{"formula": "Mo(110)-(2×1) with 0.5 ML of O in threefold hollow sites", "case": "surface Mo atom (bonded to O and 10 Mo, and to N of the adsorbate; 1.1 Å below the adsorbate-free surface's top heavy atom; one of 2 alike) beside intact adsorbed Zr(NMe2)4, adsorbate coverage of 0.89 per nm²", "xc": "r2SCAN on r2SCAN+rVV10 geometries", "remark": "partly dissociated, with a bond stretched by over 18%", "atoms-in-molecules (AIM) charge on Mo in the ground state [e]": 0.58, "final-state Bader charge of Mo, including the core-hole charge [e]": 0.14}